BeMgSi$_2$P$_4$ in I-4 by r2SCAN, without spin-orbit coupling, averaged at 300 K, over all directions => direction-averaged hole mass 0.65 m_e